Computed values

## isolated slab with 8 metal-atom layers built from bulk ferroelectric Pca21 ZrO$_2$ in the (011) orientation, [001] polar axis, fluorine replacing oxygen 2 for 1, 1 O replaced per 38 Å² on each face, face polarity from the unrelaxed cut
r2SCAN on r2SCAN+rVV10 geometries results
remark: not checked against measurements; the film left that phase as it relaxed, and what it became depends on the search; rough, as the bare film leaves this phase
energy change from the bare film (per O replaced by 2 F, taking up HF and giving off H2O, negative if favorable): -2.164 eV